DFT results

F_O in amorphous In-Ga-Zn-O (In:Ga:Zn = 5:1:3) (original O coordination: 2 Zn at 1.99 and 2.12 Å, 2 In at 2.08 and 2.19 Å, electron chemical potential at the CBM, referred to half a molecule each of F2 and O2) was studied in r²SCAN (remark: a learned potential made the glass; not checked against measurements; one site in one model; may include the glass's own relaxation; in a larger cell the conduction band may take its electrons), where its formation energy (charge -1) equals 0.52 eV. Within optB88-vdW//rev-vdW-DF2, CH on Co/Si-terminated CoSi(100) (remark: the same calculation in rev-vdW-DF2 missed its lab check) is found to have a formation energy (against CH4(g) and H2(g)) of 1.26 eV.